DFT results

* BaAgTe2S4 [I-42m, #121]: r2SCAN+rVV10 Te 5p electron count per atom (filled states) 3.5, S 3p electron count per atom (filled states) 4.8, DOS-weighted average of E − E_F over occupied S 3p states -2.94 eV
* TlSr2MnCl8 [P2/m, #10]: r2SCAN+U+rVV10 conduction-band effective mass 22.00 m_e
* BaCeV2O8 [P-3m1]: r²SCAN first-neighbor distance r(V–O) 1.64 angstrom, first-neighbor distance r(Ce–O) 2.23 angstrom, first-neighbor distance r(Ba–O) 2.83 angstrom
* Ti2VIr3 [Pmmm, #47]: r²SCAN Ti 3d electron count per atom (filled states) 2.8, DOS-weighted average of E − E_F over occupied Ti 3d states -2.71 eV, V 3d electron count per atom (filled states) 3.8, DOS-weighted average of E − E_F over occupied V 3d states -2.61 eV, Ir 5d electron count per atom (filled states) 7.9, DOS-weighted average of E − E_F over occupied Ir 5d states -3.63 eV
* C28H20CoN8O12 [C2]: r2SCAN+rVV10 saturation magnetization 0.050 T
* CuAu2Zn8 [C2/m, #12]: r²SCAN unscreened Drude plasma energy 7.60 eV, minimum unscreened plasma energy over polarizations 6.63 eV, energy of the lowest-lying plasmon 11.92 eV, plasmonic quality factor −ε_1/ε_2 at 633 nm 1.3, solar absorptance of an opaque sample 22 %, fraction of daylight transmitted by a 10-nm-thick film 27 %
* MgNiIrZn [F-43m, #216]: r²SCAN ε_1 at 633 nm -8.2, imaginary part of the dielectric constant at a wavelength of 633 nm 18
* CsCl-type LaAs: r2SCAN+rVV10 imaginary part of the interband dielectric function at 0.5 eV 16, imaginary part of the interband dielectric function at 0.75 eV 17, imaginary part of the interband dielectric function at 1 eV 12, imaginary part of the interband dielectric function at 1.25 eV 9.3, imaginary part of the interband dielectric function at 1.5 eV 6.2, imaginary part of the interband dielectric function at 2 eV 4.1
* Y2GaGe2 [P4/mbm, #127]: r²SCAN (remark: metallic, and in good metals electrons carry most of the heat) Pugh's ductility index (B/G) 3.01, longitudinal elastic wave velocity (v_l) 4.21 km s⁻¹, shear wave velocity 2.02 km s⁻¹, Debye velocity 2.27 km s⁻¹, T_Debye 243 K, glass limit of κ_lat 0.59 W/(m K)
* Zr3RuCu [Cmcm, #63]: r²SCAN first-neighbor distance r(Zr–Ru) 2.79 angstrom, first-neighbor distance r(Zr–Cu) 2.83 angstrom
* LaY2Fe9 [R-3m, #166]: r²SCAN mean atomic volume 16.2 Å³ per atom
* TlCuZrF7 [Cmcm, #63]: HSE calculated direct gap E_g^dir 4.15 eV, calculated band gap in the presence of spin-orbit coupling 4.14 eV
* GaSi64 [P-43m]: r²SCAN modulus of rigidity 55.2 GPa, E 139 GPa, Poisson's ratio ν 0.26, ρ 2.38 g/cc, bulk modulus under hydrostatic loading 95.3 GPa, A^U 0.24
* Rb4PtO4 [C2/m, #12]: r²SCAN Rb 4p electron count per atom (filled states) 5.9, barycentre of the filled part of the Rb 4p band referenced to the valence band edge E_v -11.19 eV, Pt 5d electron count per atom (filled states) 7.7, barycentre of the filled part of the Pt 5d band referenced to the valence band edge E_v -4.20 eV, O 2p electron count per atom (filled states) 5.1, barycentre of the filled part of the O 2p band referenced to the valence band edge E_v -2.56 eV
* Hf2ZrNi4Sb4 [I-42m, #121]: r²SCAN C11 224 GPa, C12 71.4 GPa, C13 69.2 GPa, C33 216 GPa, C44 66.1 GPa, C66 70.9 GPa
* CrMn3Co4 [I4/mmm]: r²SCAN reflectance at 450 nm 53 %, reflectance at 550 nm 56 %, reflectance at 633 nm 64 %, reflectance at 650 nm 64 %
* IrGa2 [Cmcm, #63]: r²SCAN (remark: metallic, and in good metals electrons carry most of the heat) Pugh's ductility index (B/G) 2.17, longitudinal elastic wave velocity (v_l) 4.92 km s⁻¹, shear wave velocity 2.63 km s⁻¹, Debye velocity 2.94 km s⁻¹, T_Debye 352 K, glass limit of κ_lat 0.92 W/(m K)
* Cr5Sb4 [I4/m, #87]: r²SCAN first-neighbor distance r(Cr–Sb) 2.74 angstrom
* La2SnO2 [I4/mmm, #139], 119Sn Mössbauer effect: r²SCAN Sn Mössbauer isomer shift with respect to CaSnO3 or SnO2 2.29 mm/s, quadrupolar splitting for Sn 3.63 mm/s, main component V_zz of the EFG tensor at Sn -43.7 ×10²¹ V/m², tin electric field gradient (EFG) asymmetry parameter 0.00
* SrIn2S4 [Fddd]: r2SCAN+rVV10 shifted to the HSE06 gap n_a(589 nm) 2.53, refractive index along the b axis at 589 nm 2.33, refractive index along the c axis at 589 nm 2.36
* CePa3O8 [R-3m, #166]: r²SCAN mean atomic volume 13.7 Å³ per atom
* FeAuTe4 [C2/m, #12]: r2SCAN+rVV10 ρ 8.29 g/cc
* K2NaAgF4 [P2/m]: r²SCAN E above hull 41 meV/atom, cohesive energy per atom 3.60 eV/atom, ρ 3.70 g/cc
* ZrCoNiSi2 [I-4m2, #119]: r²SCAN Zr 4d electron count per atom (filled states) 3.1, DOS-weighted average of E − E_F over occupied Zr 4d states -2.66 eV, Co 3d electron count per atom (filled states) 8.0, DOS-weighted average of E − E_F over occupied Co 3d states -2.26 eV, Ni 3d electron count per atom (filled states) 8.9, DOS-weighted average of E − E_F over occupied Ni 3d states -2.71 eV